Simulation summary

| Compound | Case | Method | Remark | Result |
|---|---|---|---|---|
| H_i in a-InGaZnO4 (quench rate 3 K/ps) | site average | HSE06 (relaxed in HSE06) + transition-state theory with r2SCAN prefactors | a learned potential made the glass; not checked against measurements; only 11 of 32 sites gave a value; in r2SCAN it would probably ionise first at some sites; a larger cell would probably lower r2SCAN's barrier at most sites | log10(k/s⁻¹) for the lowest-barrier M–H → hydroxyl conversion at 100 °C, q = -1 -1.4; log10(k/s⁻¹) for the lowest-barrier M–H → hydroxyl conversion at 250 °C, q = -1 2.8; log10(k/s⁻¹) for the lowest-barrier M–H → hydroxyl conversion at 400 °C, q = -1 5.2 |
| O vacancy with two H inside, in amorphous InZnO (cation ratio In:Zn = 1:3) | site average | HISS + transition-state theory with r2SCAN prefactors | a learned potential made the glass; not checked against measurements; in r2SCAN it would probably ionise first at some sites; a larger cell would probably lower r2SCAN's barrier at some sites | log₁₀(k/s⁻¹), 2 M–H → M–H + hydroxyl via the lowest barrier, charge state 0, 100 °C -6.1; log₁₀(k/s⁻¹), 2 M–H → M–H + hydroxyl via the lowest barrier, charge state 0, 250 °C -0.7; log₁₀(k/s⁻¹), 2 M–H → M–H + hydroxyl via the lowest barrier, charge state 0, 400 °C 2.4 |